Simulation summary

Task: estimate the HSE result for hexagonal strontium indium phosphide (SrIn2P2) (P6_3/mmc, #194).
Answer: computed smallest direct gap 0.97 eV, crystal density 4.79 g/cm^3 and energy relative to the most stable decomposition products -61 meV/atom